Computed values

1. ZrNbMoIr (F-43m): DFT-r2SCAN imaginary part of the dielectric constant due to interband transitions at 3 eV 26, imaginary part of the dielectric constant due to interband transitions at 5 eV 15
2. Zr3Ir2Zn (P4/mmm), Mössbauer signal from 193Ir nuclei: DFT-r2SCAN δ_IS (Ir, rel. to Ir metal) 1.68 mm/s
3. Sr3CaTi4O12 (C2): DFT-HSE06 theoretical E_g^SOC 3.62 eV
4. Cu2MgSi4O12 (P-1): DFT-r2SCAN formation energy from the elements -2.34 eV per atom
5. MgAuIn2 (Cmcm): DFT-r2SCAN real part ε_1 of the complex permittivity for 633 nm light -16, imaginary part of the relative permittivity at 633 nm 36
6. Cu3Au3Zn2 (Immm): DFT-r2SCAN V_zz(Zn) -1.95 ×10²¹ V/m², EFG asymmetry (Zn) 0.12, magnitude of C_Q(Zn) 5.75 MHz, highest nuclear quadrupole resonance frequency of zinc 1.72 MHz
7. SiAsS (P-1): r2SCAN+rVV10 centroid of the occupied S 3p PDOS (E_VBM = 0) -3.54 eV
8. Ba3TiS5 (I4/mcm): r2SCAN+rVV10 band-gap shift per unit pressure -32.5 meV/GPa, theoretical dE_g/d ln V 1.43 eV, theoretical rate of change of the minimum vertical gap with the natural logarithm of volume 1.43 eV, bulk modulus B 44.1 GPa
9. Y2Pd3GaAl4 (P-4m2): DFT-r2SCAN occupation n_4d per Y atom 2.0, band center ε_4d − E_F of occupied Y states -2.15 eV, occupation n_4d per Pd atom 9.3, band center ε_4d − E_F of occupied Pd states -3.79 eV, occupation n_4s per Ga atom 1.0, band center ε_4s − E_F of occupied Ga states -7.11 eV
10. Sr2Pd4CuGe3 (P-4m2): DFT-r2SCAN strontium 4d density of states at the Fermi energy per eV per strontium atom 0.41, palladium 4d density of states at the Fermi energy per eV per palladium atom 0.29, copper 3d density of states at the Fermi energy per eV per copper atom 0.13, germanium 4s density of states at the Fermi energy per eV per germanium atom 0.045, germanium 4p density of states at the Fermi energy per eV per germanium atom 0.65
11. CuZn(OH)3Cl (P21/m): r2SCAN+U+rVV10 average copper spin moment with its induced spin polarisation included 1 Bohr magnetons
12. Sc5Ni4Cu (P4/mmm): DFT-r2SCAN spectral width of the indefinite-permittivity range 0.00 eV, average interband contribution to Im(ε) in the 800–2500 nm range 13